When the etch step (*O)2(*S)SiF + HF(g) + HF(g) → (*O)2SiF2 + *SH + HF(g) (HF breaking the Si-S back bond, with a second HF as the proton's relay; S in place of one of the site's O neighbours) on SiO2(101) surface in the α-cristobalite phase with a silanol number of 4.9 OH/nm² (single silanols) (1.63 nm² supercell) is calculated with HSE06-D3(BJ)//r2SCAN+rVV10 (remark: r2SCAN+rVV10 missed its lab check on barriers), the activation barrier (from the adsorbed state) is 1.49 eV, the transition-state energy (relative to the separated reactants) is 0.41 eV and the reverse barrier (from the adsorbed products) is 0.63 eV. When SiH2SiH2* → 2 SiH2* on Mo(111) is calculated with r2SCAN+rVV10//rev-vdW-DF2 (remark: the same calculation in rev-vdW-DF2 missed its lab check; the barrier may be too low, as DFT didn't follow the whole path; the saddle is mainly another motion than the bond's breaking), the activation barrier from the adsorbed reactant is 0.75 eV. When an O atom (bonded to 1 In and 2 Ga; 2.69 Å from the defect) at an O vacancy holding one H (charge -1; as H on metal; the missing O was bonded to 1 In and 2 Ga; nearest metals Ga at 1.5 Å, In at 1.6 Å, Ga at 2.3 Å, Ga at 3.3 Å and Zn at 3.6 Å) in amorphous In-Ga-Zn oxide (In:Ga:Zn = 1:4:1) is calculated with DFT (r2SCAN) (remark: not checked against measurements; a learned potential made the glass; metals trap two of the electrons, and in HSE06 such forms are almost never as stable as charge +1; without the cell's charged background, about 0.2 eV higher per unit of positive charge; with the core hole its sign may differ), the initial-state O 1s binding-energy shift (relative to its element's mean in the defect-free film) is 0.17 eV and the initial-state O 1s binding-energy shift (relative to the same atom without the defect) is -0.08 eV. When a single Ru adatom on Si(100)-(2×1), with one OH and one H on each dimer, and every OH on the same side of the row (allowing chemical reaction with the surface) is calculated with rev-vdW-DF2 (remark: the same calculation in r2SCAN+rVV10 missed its lab check; an atom lies within the surface; it reacts with the surface, and a lower structure may well be missing), the binding energy against the free atom (positive if bound) is 5.44 eV. We ran PBE0-D3(BJ)/SMD//B3LYP-D4 on the aqueous Si(NH2)(OH)2-OSiH3 + HF + H3O⁺ reaction (Si–O cleavage, silicon oxynitride cluster model) (associative reaction path, 1 M etchant as a preformed complex, 3 added explicit waters) (remark: this method missed its lab check; probably overstates the barrier, as another protonated group would leave first) and found that its Gibbs energy barrier at 25 °C (largest rise from the reactants or any minimum reached first) is 50.5 kJ/mol and its log10 of the Eyring rate per bond in s⁻¹ (25 °C, 1 mol/L of preassociated etchant) is 4.0. We ran transition-state theory with Eckart tunneling on ωB97M-V//ωB97X-D3(BJ) on the protolytic elimination of HCl from MoCl4 + CH3OH to form Mo(CH3O)Cl3 in the gas phase (remark: this method missed its lab check on rates) and found that its log10 of the reaction probability per collision (100 °C, high-pressure limit) is -4.1, its log10 of the reaction probability per collision (200 °C, high-pressure limit) is -4.1, its log10 of the reaction probability per collision (300 °C, high-pressure limit) is -4.1 and its log10 of the reaction probability per collision (400 °C, high-pressure limit) is -4.1. When Hf0.5Zr0.5O2 in the tetragonal P42/nmc structure with La replacing 6.25% of the cations, charge-balanced by vacancies on 1.56% of the O sites (+1% biaxial strain relative to the polar phase's (111) plane, lowest-energy orientation for this phase, one Hf15Zr15La2O63 SQS cell) is calculated with r2SCAN+rVV10 (remark: the tetragonal cell is distorted, and is tetragonal only on average), the volume per cation site is 34.38 Å³ and the mean in-plane stress (positive if tensile) is 1.8 GPa. We ran ωB97X-D3(BJ) on gaseous BMe2(PH3)⁺ (singlet, cation of: dimethyl(phosphine)boron) and found that its B-C distance (center to ligand) is 1.542 Å, its B-P distance is 2.002 Å, its C-B-C angle is 131 degrees, its smallest C-B-P angle is 114 degrees and its largest C-B-P angle is 116 degrees.